trigonal Co₇NiPd₂ (space group P3m1)
functional: PET-OMat-S (machine-learned potential)
elastic tensor component C44: 70.38 GPa
VRH Poisson's ratio: 0.296